- CsCl-type SrTe [Pm-3m]: HSE06+BSE median energy of the optical transitions 4.263 eV